Within rVV10, SnTe (P21/m) is found to have a mean distance from the Te site to its 3 nearest neighbours of 3.146 Å.
Within r²SCAN+D3(BJ), monoclinic TiAsTe<sub>4</sub> (P2/m) is found to have a mean distance from the Te site to its 3 nearest neighbours of 2.800 Å.
monoclinic HfZrTiTe<sub>6</sub> (Cm) was studied in r²SCAN+D3(BJ), where its mean distance from the Te site to its 3 nearest neighbours equals 2.850 Å.
HfSn2Te6 (C2/m) was studied in r²SCAN+D3(BJ), where its mean distance from the Te site to its 3 nearest neighbours equals 2.936 Å.
Within r²SCAN+rVV10, monoclinic TiMoReTe<sub>6</sub> (Cm) is found to have a mean distance from the Te site to its 3 nearest neighbours of 2.728 Å.
WTiSn2Te8 (C2/m) was studied in DFT (r2SCAN), where its mean distance from the Te site to its 3 nearest neighbours equals 2.882 Å.
Within r²SCAN+D3(BJ), monoclinic ZrTi<sub>2</sub>SnTe<sub>8</sub> (P2) is found to have a mean distance from the Te site to its 3 nearest neighbours of 2.857 Å.
Within DFT (r2SCAN), monoclinic Sn<sub>2</sub>CdHgTe<sub>4</sub> (P2/m) is found to have a mean distance from the Te site to its 3 nearest neighbours of 3.096 Å.